PBEsol+SOC predicts that V3Cu (space group Pm-3n, cubic) has a DOS near EF (about ±0.2 eV) of 1.635 states/eV per atom, a largest local magnetic moment (spin contribution) of 0.211 μB and a largest single-atom μ_orb (magnitude) of 0.009 μB.